DFT results

FeMnVGe [F-43m, no. 216], 57Fe Mössbauer spectroscopy
functional: DFT-r2SCAN
Fe Mössbauer isomer shift with respect to α-iron: 0.18 mm/s
nuclear quadrupole splitting of Fe: 0.00 mm/s

HfFe4P12 [Im-3], 57Fe Mössbauer spectrum
functional: DFT-r2SCAN
Fe Mössbauer isomer shift with respect to α-iron: -0.06 mm/s
nuclear quadrupole splitting of Fe: 0.75 mm/s
electric field gradient V_zz at Fe: 4.48 ×10²¹ V/m²
quadrupole asymmetry parameter for iron: 0.00

FeSbSe [P2_1/c, no. 14], 57Fe Mössbauer spectroscopy
functional: DFT-r2SCAN
Fe Mössbauer isomer shift with respect to α-iron: 0.37 mm/s
nuclear quadrupole splitting of Fe: -0.81 mm/s
electric field gradient V_zz at Fe: -4.82 ×10²¹ V/m²
quadrupole asymmetry parameter for iron: 0.21

ZrFeIrAl [F-43m], 57Fe Mössbauer spectrum
functional: DFT-r2SCAN
Fe Mössbauer isomer shift with respect to α-iron: 0.34 mm/s
nuclear quadrupole splitting of Fe: 0.00 mm/s